[PBEsol] MnP-type chromium phosphide in Pnma, (001)-oriented surface, 5.9 Å thick film (remark: doubtful): average nearest-neighbor distance = 2.267 Å, distance between the top and bottom atomic planes of the slab = 4.988 Å, minimum atomic pair distance r_min = 2.256 Å
[PBEsol] Mg2Zn3O5 in C2/m, O-site N (site 1 of 3), on 1 of 15 sublattice sites (remark: doubtful: it includes the strain energy of another functional's geometry): substitution energy E_sub = 4.64 eV
[PBEsol] SnGe3Si2N8 in R3m, neutral N vacancy defect (next to 2 Ge and 2 Si), supercell size: 28 atoms, reference: pure elements: energy of formation = 3.48 eV
[optB86b-vdW] As4P3Br3, sheet: calculated largest E_g near the Fermi energy = 0.877 eV, calculated energy of the lowest unoccupied state relative to the highest occupied state = 0.877 eV